Compound, Space group, Method, Remark, Enthalpy of formation [eV atom⁻¹]
PbSnSTe, #12, hybrid DFT (HSE06), -, -0.4
PbB2ZrS6, #148, SevenNet-l3i5 (machine-learned potential), -, -0.7
V3IrPt2, #12, hybrid DFT (HSE06), -, -0.7
BeCdHgS3, #156, DFT (LDA), -, -0.6
Ag2Ga2Te3S, #5, DFT-PBEsol, -, -0.3
La2Co4SbAs3, Amm2, WC, doubtful: it includes the strain energy of another functional's geometry, -0.6
V3Cr4W5, #44, BEEF-vdW, -, 0.0
Sn3MgO4, #38, MACE-MPA-0 (machine-learned potential), doubtful: it includes the strain energy of another functional's geometry, -1.6